## entrance-channel complex of the gas-phase AlH(CH3)2 + N2H4 → AlH(NH2NH)(CH3) + CH4 protolysis, singlet state
ωB97X-D3(BJ) results
separation of the hydrogen and carbon atoms between which the reaction forms a bond: 3.00 Å
MBO(H–C) for the bond formed during the reaction: 0.00

## reaction Al(iPr-amd)I* → Al(iPr-amd)* + I* on Al/Co-terminated CoAl(110), iPr-amd: N,N'-diisopropylacetamidinate
harmonic transition-state theory on RPBE//rev-vdW-DF2 results
remark: a bond is so stretched that an adsorbate may be little more than its pieces
lg(k_fwd/s⁻¹) at 200 °C: 7.6
lg(k_fwd/s⁻¹) at 300 °C: 8.5
lg(k_fwd/s⁻¹) at 400 °C: 9.1

## amorphous indium zinc oxide with an atomic In:Zn ratio of 1:5, H atom (neighbours Zn at 1.67 Å (which has 4 O), Zn at 1.74 Å (3 O); nearest O at 2.39 and 2.40 Å) with the most spin in its sphere at interstitial H (charge 0; as H on metal; nearest metals Zn at 1.7 Å, Zn at 1.7 Å, Zn at 2.4 Å, Zn at 2.5 Å and Zn at 2.9 Å)
r²SCAN results
remark: a learned potential made the glass; the structure isn't a minimum in HSE06; this form is never the stable one in HSE06
site-projected s spin magnetisation (PAW sphere): 0.162 electrons

## cubic IrAl (space group Pm-3m, No. 221), hafnium on an aluminum site at an antiphase domain boundary lying on (110), 1/2[1-11] translation, with the structure then moved off ideal parallel to the fault plane
RPBE on r2SCAN geometries results
remark: not checked against measurements
E_seg at the site nearest the fault plane, negative for binding: -0.543 eV

## wurtzite AlN (space group P63mc), interstitial Ag
r2SCAN with HSE06 band edges results
remark: a lower state may be missing; less sure for a partly filled d or f shell; an unsure finite-size correction; the host's gap may be too narrow
ε(1+/2+) − E_v: 0.62 eV
E_c − ε(1+/2+): 4.97 eV

## intermediate of the gas-phase oxidative addition Ru(cymene) + H2 → RuH2(cymene), triplet, with both the old and the new bonds; cymene: p-cymene
PW6B95-D3(BJ)//ωB97X-D3(BJ) (ωB97X-V for some structures) results
remark: not checked against measurements
enthalpy minus the summed enthalpies of the isolated reactants, all at 298 K: -75.0 kJ/mol

## reaction Cu(CH3C(O)CHC(CH2)O)(acac)* → Cu(acac)* + CH3C(O)CHC(CH2)O* on Al-terminated θ-CuAl2(001), acac: acetylacetonate
harmonic transition-state theory on r2SCAN+rVV10//rev-vdW-DF2 results
remark: the same calculation in rev-vdW-DF2 missed its lab check on barriers; the surface itself rearranges; a bond is so stretched that an adsorbate may be little more than its pieces
lg(k_fwd/s⁻¹) at 200 °C: 7.3
lg(k_fwd/s⁻¹) at 300 °C: 8.3
lg(k_fwd/s⁻¹) at 400 °C: 8.9

## amorphous indium zinc oxide with an atomic In:Zn ratio of 1:3, Zn atom (neighbours O at 1.92, 1.97 and 2.00 Å; nearest metal Zn at 2.49 Å; 2.06 Å from the defect) with the most spin in its sphere at an O vacancy (charge +1; the missing O was bonded to 1 In and 3 Zn; nearest metals Zn at 1.6 Å, In at 2.1 Å, Zn at 2.1 Å, Zn at 2.5 Å and Zn at 3.1 Å)
LAK on r2SCAN geometries results
remark: a learned potential made the glass; it may ionize in a larger cell; this form is never the stable one in HSE06
site-projected s spin magnetisation (PAW sphere): 0.053 electrons
p spin population ρ_p inside the atom's PAW sphere: 0.053 electrons
d-orbital spin population in the atom's PAW sphere: 0.005 electrons

## O-site vacancy at the (010)-plane 180° domain wall in Pca2₁ orthorhombic HfO2, with the tetragonal pattern reversed and the polar layers in register, which is locally Pbca, at +1% biaxial strain across the polar axis, charge +2, defect at (0.25, 0.25, 0.25) of the non-polar parent's cell, 4-fold O site, one defect per 53 Å² of wall, wall moving with oxygen crossing the cation plane
r2SCAN on r2SCAN+rVV10 geometries results
remark: not checked against measurements
activation energy for motion of an equal area of pristine domain wall: 0.898 eV

## vapor-phase elimination of atomic Cl from ZrCl2Br to give ZrClBr
CCSD(T)//ωB97X-D3(BJ) results
remark: not checked against measurements
bond dissociation energy at 0 K: 5.26 eV

## a-In–Ga–Zn–O with cation ratio In:Ga:Zn = 4:1:1, O atom (neighbours Ga at 1.93 Å (which has 5 O), In at 2.12 Å (6 O), In at 2.27 Å (6 O), In at 2.58 Å (6 O); 2.44 Å from the defect) at interstitial H (charge -1; as H on metal; nearest metals In at 1.9 Å, In at 2.2 Å, In at 2.5 Å, In at 2.6 Å and Zn at 3.2 Å)
r²SCAN results
remark: not checked against measurements; a learned potential made the glass; usually not the lowest form at this charge; includes a lasting rearrangement of the glass; without the cell's charged background, about 0.2 eV higher per unit of positive charge; with the core hole its sign may differ
initial-state O 1s core-level shift (CLS) from the mean O binding energy in the defect-free film: -0.41 eV
initial-state chemical shift of the O 1s XPS binding energy from the same atom's defect-free value: -0.28 eV

## AlB2-type CaGa2 (space group P6/mmm), r2SCAN structure
HSE06 + Boltzmann transport with a constant mean free path results
remark: not checked against measurements; the lattice has imaginary phonons at 295 K in one or more functionals
transverse ordinary magnetoresistance Δρ/ρ_0 (three-axis mean, B × mean free path = 100 T·nm): 0.46 %
transverse ordinary magnetoresistance Δρ/ρ_0 (three-axis mean, B × mean free path = 1000 T·nm): 21 %
ordinary (orbital) longitudinal magnetoresistance averaged over three axes at a field–mean-free-path product of 100 T nm: 0.11 %
ordinary (orbital) longitudinal magnetoresistance averaged over three axes at a field–mean-free-path product of 1000 T nm: 5.9 %

## cubic RhAl (space group Pm-3m, No. 221), oxygen trapped by the aluminum vacancy, O coordinated by 4 Al and 1 Rh, one Rh displaced from its lattice site onto the Al sublattice
r²SCAN results
remark: not checked against measurements
binding energy E_b between the vacancy and the O interstitial (zero-point vibrations omitted, positive if binding is favourable): 0.18 eV
binding energy E_b between the vacancy and the O interstitial (zero-point vibrations included, positive if binding is favourable): 0.19 eV

## H interstitial in amorphous Ga-Zn-O (Ga:Zn = 1:1)
HSE06 (relaxed in HSE06) results
remark: a learned potential made the glass; not checked against measurements
σ_sites of the minimum single-hop proton hopping barrier to another O, q = +1: 0.29 eV

## amorphous SiO2 with 4.1 OH groups/nm², O atom (in a molecule with no bond to the surface; bonded to C; one of 3 alike) of intact adsorbed tricarbonyl(1,3-cyclohexadiene)ruthenium, θ = 0.69 nm⁻²
r2SCAN ΔSCF on r2SCAN+rVV10 geometries results
remark: its lab check passed, but had no case like this; one small patch, and a learned potential made the glass; the surface is metastable, as it has a lower form
O 1s binding energy (referenced to the vacuum level of the adsorbate-free surface, calibrated to one measured line): 538.73 eV
oxygen 1s core-electron binding energy shift (ΔCEBE) from the same level in the substrate: 0.53 eV
initial-state O 1s chemical shift referenced to the substrate signal: 1.39 eV
O 1s core-level shift from the substrate line (final-state part only): -0.86 eV

## gas-phase reaction AsH2(OEt) → AsH3 + MeCHO
r2SCAN-D4//PBE0-D3(BJ) results
remark: not checked against measurements
enthalpy change of the reaction at 298 K: 40.1 kJ/mol

## polar orthorhombic (Pca21) Hf0.5Zr0.5O2 with Ba on 3.12% of the cation sites and compensating vacancies on 1.56% of the O sites, (001) film at -1% biaxial strain, one quasi-random Zr16Hf15BaO63 cell
r2SCAN+rVV10 results
remark: not checked against measurements
calculated band gap (counting any defect levels): 4.37 eV

## reaction CHCHCHCCH* → CHCHCCH* + CH* on Si-terminated IrSi(011) (axes b < a < c)
harmonic transition-state theory on r2SCAN+rVV10//rev-vdW-DF2 results
remark: the same calculation in rev-vdW-DF2 missed its lab check on barriers
lg(k_fwd/s⁻¹) at 200 °C: -2.1
lg(k_fwd/s⁻¹) at 300 °C: 0.6
lg(k_fwd/s⁻¹) at 400 °C: 2.5
log10 of the reverse rate coefficient in s⁻¹ per surface site at 300 °C, for unit coverages of the reacting species: 5.5

## [Ru(C4H3O6)(H2O)3](aq), octahedral, doublet, ligand bound by 1 alcohol O and 2 carboxyl O, protonated at alcohol O; ligand, in any protonation state: L-tartrate
B3LYP-D4/C-PCM with no outer waters results
bond length from Ru to the ligand's alcohol O: 1.918 Å
min. Ru–O bond length (ligand carboxyl O): 2.029 Å
length of the longest ruthenium–carboxyl oxygen bond: 2.037 Å
shortest Ru–OH2 bond length: 2.118 Å
max. ruthenium–water bond length r(Ru–O_w): 2.130 Å

## SiO2 on relaxed Si0.25Ge0.75(001), model's 4 Si atoms bonded to two Ge, one O and one Si in the Si0.25Ge0.75 in a stack
PBEsol on HSE06 geometries results
remark: atoms' shifts narrowly missed their lab check; one small model of the interface; the alloy is an ordered stand-in; the frozen core made Si's shifts 12% too large in test molecules
mean Si 2p chemical shift (initial state) from the average binding energy in the bulk-like Si0.25Ge0.75 region: 0.51 eV
minimum initial-state ΔBE(Si 2p) vs. mean line in the Si0.25Ge0.75 interior: 0.46 eV
maximum initial-state Si 2p binding energy shift relative to the average line inside the Si0.25Ge0.75: 0.63 eV

## isolated neutral K–Ca atom pair, lowest-lying state found, central collision (b = 0), energy in the centre-of-mass frame
scalar-relativistic MP2 results
remark: not checked against measurements
r_min(E = 1 eV): 2.892 Å
r_min(E = 3 eV): 2.309 Å
r_min(E = 10 eV): 1.738 Å
r_min(E = 30 eV): 1.364 Å
r_min(E = 100 eV): 0.985 Å
r_min(E = 300 eV): 0.727 Å

## H atom elimination from NHF2 upon gas-phase electron capture to leave the NF2⁻ anion
B2GP-PLYP-D3(BJ)//ωB97X-D3(BJ) results
remark: not checked against measurements
E_th (thermochemical, 0 K): 1.96 eV

## aqueous-phase attack of the OH⁻ ion that cleaves the Si–N bond of Si(OH)3-NH2 (a cluster representing silicon nitride), no further explicit waters, etchant at 1 mol/L, associative path
r2SCAN-D4/SMD//B3LYP-D4 results
remark: this method missed its lab check; in ωB97M-V/SMD it lies below a neighboring minimum, so is no barrier from that side; with so few waters the separated reactants lie too high, so the etchant seems too reactive
ΔG(isolated reactants → transition state 2) for cleavage of the Si–N bond at 25 °C: -25.0 kJ/mol

## PF3* dissociation to PF2* + F* at the (110) surface of molybdenum
r2SCAN+rVV10//rev-vdW-DF2 results
remark: the same calculation in rev-vdW-DF2 missed its lab check
forward activation barrier from the adsorbed reactant: 0.31 eV
E_TS − E(gas-phase reactant): -1.57 eV

## a single Al adatom on bare TiN(111), ending in Ti
transition-state theory on r2SCAN+rVV10 with rev-vdW-DF2's prefactor results
remark: this method missed its lab check on barriers; the program warned about an electronic state; the slab's magnetism may be an artefact
hop frequency per pathway in the easiest direction at 25 °C: 2e+10 s⁻¹
hop frequency per pathway in the easiest direction at 100 °C: 5.8e+10 s⁻¹
hop frequency per pathway in the easiest direction at 250 °C: 2e+11 s⁻¹

## gas-phase dissociative electron attachment e⁻ + GaH2(OEt) → GaH(OEt) + H⁻
r2SCAN-D4//ωB97X-D3(BJ) results
remark: not checked against measurements
E_th (thermochemical, 0 K): 2.56 eV

## gaseous FeF2(CO)3, name: tricarbonyldifluoroiron
ωB97X-D3(BJ) results
Fe–F interatomic distance (central atom to ligand): 1.827 Å
smallest iron–carbon internuclear separation (central atom to ligand): 2.171 Å
longest Fe–C distance from the central atom to a ligand: 2.366 Å
minimum C-Fe-C angle: 97 deg
largest angle subtended at Fe by two C atoms: 165 deg
min ∠C-Fe-F: 88 deg

## cubic NiAl (space group Pm-3m, No. 221), interstitial carbon diffusion, highest-energy TS for 3D migration, C coordination: 2 Ni + 2 Al
r²SCAN results
energy ħω of the lower of the two C modes transverse to the diffusion path (frozen lattice): 84 meV
upper local-mode energy ħω_⊥ of carbon transverse to the path (frozen host): 88 meV

## otherwise Cl-passivated Si(001)-(2 × 1) surface, reaction SiF4(g) → SiF3* + F* (dissociative adsorption) at the two atoms of one dimer (bare Si and bare Si), 2.36 nm² supercell
r2SCAN+rVV10 results
remark: its k-points omit Γ, so the gap may be too wide
E_HOMO (slab, vs. vacuum, before reaction): -6.06 eV
energy of the slab's lowest unoccupied state relative to the vacuum level before reaction: -4.90 eV

## CHCHCHCHCHCC/Cu(111)
RPBE//rev-vdW-DF2 results
remark: the same calculation in rev-vdW-DF2 missed its lab check
formation energy with CH4(g) and H2(g) as reference states: 12.19 eV

## reaction CH2NH* → CH2* + NH* on Si-terminated MnP-type RhSi(011) (axes b < a < c)
harmonic transition-state theory on r2SCAN+rVV10//rev-vdW-DF2 results
remark: the same calculation in rev-vdW-DF2 missed its lab check on barriers
lg(k_fwd/s⁻¹) at 200 °C: -2.6
lg(k_fwd/s⁻¹) at 300 °C: 0.3
lg(k_fwd/s⁻¹) at 400 °C: 2.4
log10 of the reverse rate coefficient in s⁻¹ per surface site at 300 °C, for unit coverages of the reacting species: 4.9
log10 of the reactive sticking coefficient at 300 °C: -3.4

## CO adsorbed on GaN(0001), with NH2 on three in four of the top Ga atoms and NH3 on the rest, coverage 0.95 per nm², intact
HSE06-D3//r2SCAN+rVV10 results
remark: not checked against measurements; the slab has an unscreened polarization field
ΔE_ads (negative means binding): -0.14 eV